DFT results

Calculations on orthorhombic Pd-Cd-Au compound Pd2Cd5Au (#65) with PBEsol (remark: doubtful: the cell and its end members may not have kept one structure) yield an energy relative to the composition-weighted average of PdAu3 and PdCd3 in their I4/mmm forms of -43.29 meV per atom.